Computed values

Within r²SCAN on HSE06 geometries, In on Ga's site next to a vacancy of Ga in wurtzite GaN [P63mc] (charge -2, spin 1/2, about Cs symmetry, nucleus: N with 2 Ga at 1.90 Å and 1 In at 2.07 Å, with the most spin) is found to have a CQ(¹⁴N) of 3.54 MHz and a Voronoi atomic spin population ρ of 0.763 electrons.